DFT results

## Mg2CdZn2Se5 (I-4m2)
PET-MAD-S 1.6 (machine-learned potential) results
V/N: 25.3 Å³ per atom

## Be2 Hf1 (P6/mmm)
r2SCAN results
V/N: 13.0 Å³ per atom

## Ge2 S1 Te1 (Pmc2_1)
PBEsol results
V/N: 29.0 Å³ per atom

## ScRhInAl4 (P4/mmm)
r2SCAN results
V/N: 17.8 Å³ per atom

## Ba1 Pb2 Te3 (P-3m1), (0001) in-plane biaxial strain of +1%
PBEsol results
V/N: 36.4 Å³ per atom

## Ag2 Li1 Se4 Ta1 (I-4), -3% strain applied along the [100] axis
HSE06 results
V/N: 26.2 Å³ per atom

## Fe5Al3 (Cmmm), -1.5% uniaxial strain along [001]
PET-OMat-S (machine-learned potential) results
V/N: 11.5 Å³ per atom

## Ca5Bi2OSe (P4/mmm)
PBEsol results
V/N: 26.2 Å³ per atom

## Hg1 Mg4 Te5 (R-3m)
r2SCAN results
V/N: 26.9 Å³ per atom

## Ir1 Sr2 Zn1 (P2_1/m)
PET-OMat-S (machine-learned potential) results
V/N: 28.2 Å³ per atom

## Al12 Mo1 Nb2 (Cm), -1% strain applied along the [010] axis
r2SCAN results
V/N: 16.4 Å³ per atom

## Po1 Se3 (Im-3m), (001) in-plane biaxial strain of +0.75%
r2SCAN results
V/N: 26.2 Å³ per atom